Simulation summary

crystal & system & functional & remark & N$_{contacts}$/A for Sc(film)–Ru(electrode) [per nm²] & length of the shortest contact between scandium in the film and ruthenium in the electrode [Å] & avg. contact length, film Sc to electrode Ru [Å] \\
\hline
short-circuited Ru(0001)/wurtzite Al$_{0.67}$Sc$_{0.33}$N(0001)/Ru(0001) capacitor & 8 cation planes thick, ordered alloy with zigzag chains of the rarer cation, hcp Ru strained to fit the film, abrupt single-domain model, with 2/3 N added for each outermost cation at its top interface, polarized toward the top interface, at the interface that the polarization points away from & r2SCAN+rVV10 & not checked against measurements & 13.3 & 2.70 & 3.13 \\